DFT results

compound; symmetry; system; theory; remark; result
tetragonal F7K3Mg2; #139; -3% (001) biaxial strain, out-of-plane dimension fixed; HSE06+BSE; -; "binding energy of the lowest direct exciton 1.990 eV; energy of the lowest bright exciton 7.680 eV; refractive index at 589 nm with excitons 1.477"
tetragonal Mn2SiSnY; #107; -; GGA-PBEsol; -; net magnetic moment 0.00 μB/atom
trigonal Be3S2Te2Zn; #156; -; GW (G0W0 from HSE06); -; calculated band gap 2.19 eV
WRu8; I4/mmm; -; HSE06; -; volume 13.6 Å³/atom
rhombohedral AlB2Ga2P5; #160; R3m site ordering, fraction of unlike pairs = 43%; PET-OMAD-S (machine-learned potential); -; energy relative to the R3m order with 14% unlike pairs 12.10 meV/atom
tetragonal perovskite O3SnSr; -; -3% equibiaxial strain in (001); HSE06; -; strain normal to the (001) plane 2.285 %
cubic Ga7Ti; #225; -0.5% equibiaxial strain in (001); GGA-PBEsol; -; "density of states within about 0.2 eV of the Fermi level 0.525 states/eV per atom; energy relative to the unstrained cell 0.349 meV/atom; mean in-plane stress, positive in tension -0.538 GPa"
monoclinic Al2As5B4P; #8; -; GGA-PBEsol; -; volume 16.0 Å³/atom
tetragonal FH5Rb2Sn; #107; -; AM05; -; lowest optical phonon at the zone centre (negative if imaginary) 56.46 cm⁻¹
TiV2CrN4; Imma; Imma order with 62% unlike pairs; SOGGA; doubtful; net magnetic moment 0.15 μB/atom
orthorhombic PSnTe2Y4; #74; -; BEEF-vdW; -; density of states within about 0.4 eV of the Fermi level 0.294 states/eV per atom
InGaSTe; Ima2; -; HSE06; -; calculated smallest direct gap 0.859 eV
trigonal Hf3Se9TeTi2; #156; uniaxially strained by -1.5% along [11-20]; r2SCAN+D3(BJ); -; volume 24.2 Å³/atom
tetragonal FeLu4Mg3; #123; -; PET-OMat-S (machine-learned potential); -; bulk modulus 48 GPa
L12 Pd3Y; #221; -; GGA-PBEsol; -; "density of states within about 0.2 eV of the Fermi level 0.546 states/eV per atom; mean Fermi velocity 4.195 10⁵ m/s; shear modulus (Hill average) 63.51 GPa; Young's modulus (Hill average) 166.6 GPa; elastic constant C11 206.7 GPa; elastic constant C12 117.3 GPa"
PdAg2Cu3Sn6; P3m1; +1% uniaxial strain along [0001]; GGA-PBEsol; -; "density of states within about 0.4 eV of the Fermi level 0.361 states/eV per atom; energy relative to the unstrained cell 0.624 meV/atom; uniaxial stress, positive in tension 1.132 GPa"